DFT results

Crystal	Symmetry	System	Theory	Remark	Result
monoclinic HfO2	P21/c	Sn on Hf's site next to interstitial H, net spin 1 μB at charge 0 and 0 μB at charge -1, in a metastable form at charge 0	hybrid DFT (HSE06)	one charge is never the lowest (negative U); it has rearranged away from the named sites; such energies were too low in their lab check	classical (Franck-Condon) emission energy for radiative electron capture at charge 0 1.19 eV; vertical photoionization energy for electron emission from charge state -1 4.69 eV
low quartz (silica)	-	H_i-V_Si, spin-polarized, total moment 1 μB at charge state -2 and 0 μB at charge state -3, not the lowest-energy structure but a metastable one at charge state -2	DFT (r2SCAN)	one charge is never the lowest (negative U); an unsure charge correction; such energies were too low in their lab check	classical (Franck-Condon) emission energy for radiative electron capture at charge -2 2.26 eV; vertical photoionization energy for electron emission from charge state -3 4.08 eV; E_em^vert (h⁺ capture, initial q = -3) 2.52 eV; optical ionization energy (vertical) for hole detrapping from charge -2 4.35 eV